First-principles data

Within r2SCAN+U shifted to the HSE06 gap, orthorhombic Li2UF5 in Pmmn is found to have a photon energy at which the direct absorption coefficient reaches 1 μm⁻¹ of 3.20 eV, a theoretical blueshift of the absorption onset from the bandgap of 0.40 eV, a photon energy at which the direct absorption coefficient reaches 10 μm⁻¹ of 3.73 eV, an α$_{direct}$ at λ = 589 nm of 0.00 per μm and an ideal solar cell efficiency for a 0.5 μm thick absorber with direct absorption only of 3.2 %.
SrInAlF6 in P312 was studied in r²SCAN, where its m$_{e}$* equals 1.00 m_0.
Within r²SCAN, Zr6CS3 in P21/c is found to have a plasma frequency of 2.49 eV, a Fermi-surface rms average of v$_{F}$ of 2.76 ×10⁵ m/s, a product of electrical resistivity ρ and carrier mean free path λ of 24.2 ×10⁻¹⁶ Ω m², a lowest Drude plasma frequency of 2.08 eV, a maximum plasma frequency of 3.01 eV and a resistivity–mean free path product along the best axis of 17.1 ×10⁻¹⁶ Ω m².
rhombohedral intermetallic La$_{2}$Mn$_{2}$Fe$_{15}$ in R$\bar{3}$m was studied in r²SCAN, where its magnetization M equals 2.37 μB/atom.
trigonal Bi$_{2}$TeSCl$_{2}$ in P3m1 was studied in r2SCAN+rVV10 shifted to the HSE06 gap, where its refractive index n (λ → ∞) equals 2.84, its optical dielectric constant equals 8.04, its optical constant n at 589 nm equals 3.18, its birefringence in the long-wavelength limit equals 0.296, its birefringence value (Δn) at λ = 589 nm equals 0.475 and its photon energy at which the direct absorption coefficient reaches 1 μm⁻¹ equals 1.67 eV.
hexagonal ScHCl$_{2}$ in P6$_{3}$/mmc was studied in r2SCAN+rVV10 shifted to the HSE06 gap, where its n$_{o}$(589 nm) equals 2.24 and its index of refraction along c at a wavelength of 589 nm equals 2.04.
monoclinic calcium yttrium silver telluride (Ca$_{2}$YAgTe$_{4}$) in P2/m was studied in r2SCAN shifted to the HSE06 gap+SOC, where its refractive index n (λ → ∞) equals 2.75, its optical dielectric constant equals 7.54, its optical constant n at 589 nm equals 3.12, its birefringence in the long-wavelength limit equals 0.043, its birefringence value (Δn) at λ = 589 nm equals 0.122 and its photon energy at which the direct absorption coefficient reaches 1 μm⁻¹ equals 2.22 eV.
Within HSE, tetragonal intermetallic Nb$_{2}$Rh$_{2}$GaBi in I$\bar{4}$2d is found to have a theoretical minimum direct band gap of 1.06 eV, a theoretical band gap including spin-orbit coupling of 1.02 eV and a theoretical E$_{g}$^dir (with SOC) of 1.02 eV.
Within r²SCAN, rhombohedral nickel copper phosphide (NiCu$_{2}$P) in R3m is found to have a L* (CIELAB colour) of 77, a CIELAB red-green coordinate a* of 5, a CIELAB b* of 7 and a metric chroma C*$_{ab}$ of 9.
Within r2SCAN+rVV10, monoclinic rubidium cerium plutonium sulfide (Rb$_{2}$Ce$_{2}$PuS$_{6}$) in C2/m is found to have a Rb-site V$_{zz}$ of -4.71 ×10²¹ V/m², an EFG asymmetry parameter η at the Rb site of 0.01, a Rb NQCC (absolute value) of 15.2 MHz and a frequency of the uppermost Rb NQR line of 7.61 MHz.
monoclinic intermetallic Ba$_{4}$Mg$_{3}$In$_{2}$ in C2/m was studied in r²SCAN, where its C$_{46}$ equals -1.6 GPa.
Within r²SCAN, trigonal Ba$_{3}$MgRuIrO$_{9}$ in P$\bar{3}$m1 is found to have a m$_{e}$* of 4.20 m_0.
Within r²SCAN, hexagonal Sc$_{2}$CAs in P6$_{3}$/mmc is found to have a width of the photon-energy range with hyperbolic dispersion of 0.72 eV and an average interband contribution to Im(ε) in the 800–2500 nm range of 8.6.
Within r²SCAN, tetragonal titanium niobium aluminum carbide (Ti$_{2}$NbAlC) in P4/mmm is found to have an imaginary part of the interband dielectric function at 0.5 eV of 69, an imaginary part of the interband dielectric function at 0.75 eV of 46, an imaginary part of the interband dielectric function at 1 eV of 30, an imaginary part of the interband dielectric function at 1.25 eV of 21, an imaginary part of the interband dielectric function at 1.5 eV of 17 and an imaginary part of the interband dielectric function at 2 eV of 16.
monoclinic francium rhodium oxide (Fr$_{3}$RhO$_{3}$) in P2$_{1}$/m was studied in r2SCAN+rVV10, where its mean Bader basin volume V$_{Bader}$ of Fr equals 37.7 Å3, its mean Bader basin volume V$_{Bader}$ of Rh equals 21.4 Å3 and its mean Bader basin volume V$_{Bader}$ of O equals 16.9 Å3.
Within r²SCAN, ruthenium-99 Mössbauer spectra of hexagonal zirconium ruthenium phosphide (Zr$_{2}$Ru$_{12}$P$_{7}$) in P$\bar{6}$ is found to have an average isomer shift relative to Ru metal of -0.40 mm/s.